DFT results

1. monoclinic HfSc₅N₄ in C2/m, (100) facet, 13.4 Å film: GGA-PBEsol work function 2.76 eV